First-principles data

Br1 Cl1 O5 Pb3 W1 (space group Cmcm, #63), -2% isotropic strain within the (010) plane
functional: PBE
remark: doubtful
CBM effective mass: 1.56 mₑ

Ag3AsS3 (space group R3c), +3% uniaxial strain along [0001]
functional: LDA
CBM effective mass: 0.45 mₑ

ordered PbS0.6Te0.4 (space group R-3m, #166), +1.6% isotropic strain within the (0001) plane
functional: PBEsol
CBM effective mass: 0.12 mₑ

ordered In0.5Ga1.5O3 (space group Cm, #8), (010) plane strained biaxially by -3%, remaining dimensions unchanged
functional: PBE
CBM effective mass: 0.23 mₑ

Ag2TaNbO6 (space group R3), +2.4% biaxial strain in the (0001) plane
functional: TPSS
remark: doubtful
CBM effective mass: 0.71 mₑ

B1 In2 N5 Sc2 (space group Cm, #8)
functional: MS2
CBM effective mass: 0.25 mₑ

pyrite-type CdSe2, -1% isotropic strain within the (001) plane
functional: PBEsol
CBM effective mass: 0.38 mₑ

Cl1 Sc1 Te1, freestanding sheet, uniaxial strain εxx = -1%, x ∥ shortest lattice vector
functional: r2SCAN+rVV10
CBM effective mass: 0.88 mₑ